Simulation summary

compound & space group & theory & result \\
\hline
UHIBr & R3m & r2SCAN+rVV10 & electron mass (in the ab plane) 1.1 m_e; electron mass (along c) 11 m_e \\
AgMoO2(PO4) & P21/c & r2SCAN & electron mass (at 2° from a) 3.8 m_e; electron mass (along b) 14 m_e; electron mass (at 2° from the normal to the ab plane) 22 m_e \\
Sr$_2$ScTaS$_6$ & P2$_1$/c & r2SCAN & electron mass (at 4° from the normal to the ab plane) 0.33 m_e; electron mass (along b) 0.53 m_e; electron mass (at 4° from a) 0.61 m_e \\
YNi$_2$PaO$_6$ & P2$_1$/c & r2SCAN+U & electron mass (along b) 8.4 m_e; electron mass (at 12° from the normal to the bc plane) 14 m_e; electron mass (at 12° from c) 23 m_e \\
Li$_5$Mn$_5$O$_{12}$ & C2/m & r2SCAN+U & electron mass (along a) 1.8 m_e; electron mass (along b) 2.7 m_e \\
TiF4 & I4/mmm & r2SCAN+rVV10 & electron mass (in the ab plane) 0.99 m_e \\
RbAg$_2$PSeS$_3$ & Cm & r2SCAN & electron mass (at 17° from the normal to the ab plane) 0.22 m_e; electron mass (along b) 0.23 m_e; electron mass (at 17° from a) 0.32 m_e \\
C$_{13}$H$_{16}$ClN$_3$O$_2$S & P-1 & r2SCAN+rVV10 & electron mass (at 13° from c) 5.1 m_e; electron mass (at 16° from the normal to the bc plane) 19 m_e; electron mass (at 5° from the normal to the ac plane) 29 m_e \\
Ra$_3$CdGe$_2$O$_8$ & P-3m1 & r2SCAN & electron mass (in the ab plane) 0.32 m_e; electron mass (along c) 0.34 m_e \\
Rb$_4$Np$_3$PuO$_{12}$ & Fmmm & r2SCAN & electron mass (along a) 2.4 m_e; electron mass (along c) 9.7 m_e; electron mass (along b) 11 m_e \\
C$_3$H$_4$N$_2$S & Pbca & r2SCAN+rVV10 & electron mass (along c) 1.8 m_e; electron mass (along a) 3.9 m_e; electron mass (along b) 4.3 m_e \\
C$_6$H$_5$N$_3$ & P2$_1$/m & r2SCAN+rVV10 & electron mass (at 2° from a) 2.9 m_e; electron mass (along b) 16 m_e; electron mass (at 2° from the normal to the ab plane) 32 m_e \\
Cu$_2$(CH$_4$N$_2$S)(CN)$_2$ & P2$_1$ & r2SCAN & electron mass (at 23° from [10−1]) 0.55 m_e; electron mass (along b) 0.91 m_e; electron mass (at 12° from [101]) 1.5 m_e \\
SrSn5Se6 & C2/m & r2SCAN+rVV10 & electron mass (along a) 0.11 m_e; electron mass (normal to the ab plane) 0.17 m_e; electron mass (along b) 0.21 m_e \\
CH3NH3SnBr3 & Pm & r2SCAN+rVV10 & electron mass (along b) 0.19 m_e; electron mass (at 9° from a) 0.59 m_e; electron mass (at 9° from the normal to the ab plane) 0.92 m_e \\
C$_{14}$H$_{10}$ClNO$_6$ & P-1 & r2SCAN+rVV10 & electron mass (at 18° from the normal to the ac plane) 3.6 m_e; electron mass (at 13° from [011]) 7.4 m_e; electron mass (at 27° from a) 15 m_e \\
Al4(P2S6)3 & C2 & r2SCAN+rVV10 & electron mass (at 4° from a) 0.46 m_e; electron mass (along b) 0.58 m_e; electron mass (at 4° from the normal to the ab plane) 6.9 m_e \\
C10H12O3 & P-1 & r2SCAN+rVV10 & electron mass (at 6° from b) 2.9 m_e; electron mass (at 33° from [10−1]) 5.6 m_e; electron mass (at 17° from [101]) 6.5 m_e \\
Cs$_2$Cd$_3$Br$_8$ & C2/m & r2SCAN+rVV10 & electron mass (along b) 0.36 m_e; electron mass (at 5° from c) 0.42 m_e; electron mass (at 5° from the normal to the bc plane) 0.47 m_e \\
PrHI$_2$ & R3m & r2SCAN+rVV10 & electron mass (in the ab plane) 1.2 m_e; electron mass (along c) 0.57 m_e \\
Hg$_3$VO$_2$F$_6$ & C2/m & r2SCAN+U+rVV10 & electron mass (along b) 0.51 m_e; electron mass (at 22° from [101]) 0.52 m_e; electron mass (at 2° from [10−1]) 1.5 m_e \\
LiMgInCl6 & P-31c & r2SCAN & electron mass (in the ab plane) 0.92 m_e; electron mass (along c) 1.1 m_e \\
Ba$_2$Mg$_7$F$_{18}$ & P-1 & r2SCAN & electron mass (at 12° from [11−1]) 0.51 m_e; electron mass (across that direction) 0.52 m_e \\
Na$_2$LiScBr$_6$ & R3 & r2SCAN+rVV10 & electron mass (in the ab plane) 9.0 m_e; electron mass (along c) 15 m_e \\